Calculated properties

crystal; space group; theory; result
Ti3SnO8; No. 3; r2SCAN meta-GGA; "density 5.07 g cm⁻³; signed distance to the hull of all other phases (positive above) 23 meV atom⁻¹; cohesive energy 6.28 eV per atom"
La15Pt44B16; I4mm; r2SCAN meta-GGA; "density 14.33 g cm⁻³; signed distance to the hull of all other phases (positive above) 26 meV atom⁻¹; cohesive energy 6.39 eV per atom; N(E_F) 0.17 per eV per atom"
Si3C3H4; No. 44; r2SCAN meta-GGA; "density 1.90 g cm⁻³; signed distance to the hull of all other phases (positive above) 51 meV atom⁻¹; cohesive energy 4.81 eV per atom"
Sc2CrZr3N6; No. 10; r2SCAN meta-GGA; "density 6.10 g cm⁻³; cohesive energy 6.61 eV per atom; N(E_F) 0.214 per eV per atom"
NdMg5Ni; Cmcm; r2SCAN meta-GGA; "density 3.52 g cm⁻³; signed distance to the hull of all other phases (positive above) 7 meV atom⁻¹; N(E_F) 0.40 per eV per atom"
Zr3Ga; No. 51; r2SCAN meta-GGA; "density 6.92 g cm⁻³; signed distance to the hull of all other phases (positive above) 75 meV atom⁻¹; cohesive energy 5.30 eV per atom; N(E_F) 0.81 per eV per atom"
Gd2ZrO5; Cmcm; r2SCAN meta-GGA; "density 6.24 g cm⁻³; signed distance to the hull of all other phases (positive above) 54 meV atom⁻¹; cohesive energy 7.19 eV per atom"
Zr2FeNiSb2; No. 122; r2SCAN+rVV10; "density 8.02 g cm⁻³; signed distance to the hull of all other phases (positive above) -41 meV atom⁻¹; cohesive energy 5.26 eV per atom"
PdTe15S7O52(SO4); No. 1; r2SCAN+rVV10; "density 4.66 g cm⁻³; signed distance to the hull of all other phases (positive above) 15 meV atom⁻¹; cohesive energy 4.03 eV per atom"
NiFeTh3N5; C2/m; r2SCAN+rVV10; "density 10.73 g cm⁻³; signed distance to the hull of all other phases (positive above) 18 meV atom⁻¹; cohesive energy 6.67 eV per atom; N(E_F) 0.19 per eV per atom"
Li3MgGa4O7N; Cm; r2SCAN+rVV10; "density 5.24 g cm⁻³; cohesive energy 4.77 eV per atom"
PbCu16Zn7Ge7SiS32; No. 1; r2SCANh; "density 4.45 g cm⁻³; signed distance to the hull of all other phases (positive above) 43 meV atom⁻¹"
Sr6Ge2V3O16; I4/mmm; r2SCAN meta-GGA; "density 5.67 g cm⁻³; signed distance to the hull of all other phases (positive above) 69 meV atom⁻¹; cohesive energy 5.72 eV per atom; N(E_F) 0.12 per eV per atom"
perovskite rubidium calcium hydride; -; r2SCAN+rVV10; "density 2.36 g cm⁻³; cohesive energy 2.53 eV per atom"
LiCuZn4Al2O8; No. 6; r2SCAN meta-GGA; "density 4.77 g cm⁻³; signed distance to the hull of all other phases (positive above) 67 meV atom⁻¹; cohesive energy 4.65 eV per atom"
sodium pyrosulfate (Na2S2O7); No. 2; r2SCAN meta-GGA; "density 2.68 g cm⁻³; signed distance to the hull of all other phases (positive above) 6 meV atom⁻¹; cohesive energy 4.28 eV per atom"